First-principles data

Sr2Au4ZnAl3 (P-4m2, #115) was studied in r2SCAN+SOC, where its heat of formation equals -0.68 eV/atom.